With r2SCAN meta-GGA, we obtain for Ga2TiZn [#131] a net moment of 0.0 μB per atom.

Calculations on CsF6Ta [#156] with PBE0 yield a net moment of 0.0 μB per atom.

With r2SCAN+D4, we obtain for P4S3I2 [R3m] a net moment of 0.0 μB per atom.

With r2SCAN meta-GGA, we obtain for BaF2 [P4/nmm] a net moment of 0.0 μB per atom.

Calculations on MgMnO2 [#123] with r2SCAN+U yield a net moment of 0.0 μB per atom.

With r2SCAN meta-GGA, we obtain for MoNi4 [I4/m] a net moment of 0.0 μB per atom.

With r2SCAN meta-GGA, we obtain for 2H-CaGe2 a net moment of 0.0 μB per atom.

With DFT (PBE), we obtain for RuPS [P21/c] a net moment of 0.0 μB per atom.

With r2SCAN+rVV10, we obtain for IInSe [#160] a net moment of 0.0 μB per atom.

Calculations on Mg5TeO6(TeO3)2 [R3] with r2SCAN+rVV10 yield a net moment of 0.0 μB per atom.

Calculations on Be2Ti2O5 [C2/m] with DFT (PBE) yield a net moment of 0.0 μB per atom.

Calculations on BBeTi [#187] with r2SCAN meta-GGA yield a net moment of 0.0 μB per atom.

With r2SCAN+U, we obtain for F17V5 [#12] (remark: the magnetic order is undecided) a net moment of 0.4 μB per atom.

With r2SCAN meta-GGA, we obtain for AlH6LiMg [#146] a net moment of 0.0 μB per atom.

Calculations on Al3La2 [#63] with r2SCAN meta-GGA yield a net moment of 0.0 μB per atom.

With r2SCAN meta-GGA, we obtain for cubic perovskite BiKO3 a net moment of 0.0 μB per atom.

Calculations on Cs2O5Ti2 [#155] with r2SCAN meta-GGA yield a net moment of 0.0 μB per atom.

With r2SCAN+U, we obtain for F9K3Ti2 [#5] (remark: the magnetic order is undecided) a net moment of 0.1 μB per atom.

Calculations on FeMnRuSb [#216] with r2SCAN meta-GGA yield a net moment of 0.0 μB per atom.

With r2SCAN meta-GGA, we obtain for CuF6Ta [#225] a net moment of 0.0 μB per atom.

Calculations on Cl5CuPdRb2 [#123] with r2SCAN meta-GGA yield a net moment of 0.0 μB per atom.

With r2SCAN meta-GGA, we obtain for Mn2O3 [P21/c] a net moment of 0.0 μB per atom.

Calculations on La3Se3Sn [#129] with r2SCAN+rVV10 yield a net moment of 0.0 μB per atom.

With r2SCAN meta-GGA, we obtain for AsZr3 [#82] a net moment of 0.0 μB per atom.

With r2SCAN+U, we obtain for NiO3Pr [#62] (remark: 4f moments left out) a net moment of 0.2 μB per atom.

With r2SCAN meta-GGA, we obtain for BaPd2Zn3 [#191] a net moment of 0.0 μB per atom.

Calculations on rocksalt SY [#225] with r2SCAN+D4 yield a net moment of 0.0 μB per atom.

With DFT (PBE), we obtain for Mg2Ni3Si Laves phase a net moment of 0.0 μB per atom.

With r2SCAN meta-GGA, we obtain for C2Hf4NZn [#166] a net moment of 0.0 μB per atom.

With optB86b-vdW, we obtain for F6HgSn [#148] a net moment of 0.0 μB per atom.

Calculations on F3Fe [#47] with r2SCAN+U yield a net moment of 0.0 μB per atom.

With r2SCAN+U, we obtain for FeI7Nb [#8] (remark: the magnetic order is undecided) a net moment of 0.0 μB per atom.